crystal & space group & case & method & remark & barrier to splitting gaseous H2S in r2SCAN [eV] \\
\hline
NiPdTe & Pnma, No. 62 & (210) facet & r2SCAN & on (210), with the saddle 0.02 eV below the gas & 0.00 \\
La$_3$Pd$_7$Ge$_4$ & C2/m, No. 12 & (20$\bar{1}$) facet & the study of a molecule's splitting in DFT (r2SCAN, on a path from the gas that only a learned potential relaxed) & on the Pd side of (20−1) & 0.00 \\
La$_2$Pt$_4$AlSi$_3$ & P$\bar{4}$m2, No. 115 & (100) facet & r2SCAN & on the LaPt2AlSi side of (100), with the saddle 0.58 eV below the gas & 0.00 \\
WPt$_8$ & I4/mmm, No. 139 & (110) facet & r2SCAN & on (110), with the saddle 0.75 eV below the gas & 0.00 \\
Ca$_2$NiIn$_8$ & P4/mmm, No. 123 & (001) facet & r2SCAN & on the CaIn side of (001), with the saddle 0.24 eV below the gas & 0.00 \\
NbPd$_6$Zn & P4/mmm, No. 123 & (112) facet & the study of a molecule's splitting in DFT (r2SCAN, on a path from the gas that only a learned potential relaxed) & on (112) & 0.00 \\
Pd$_4$AuB & C2/m, No. 12 & (10$\bar{1}$) facet & r2SCAN & on (10−1), with the saddle 0.64 eV below the gas & 0.00 \\
LiPd7 & Fm-3m & (111) surface & r2SCAN & on the LiPd3 side of (111), with the saddle 0.79 eV below the gas & 0.00 \\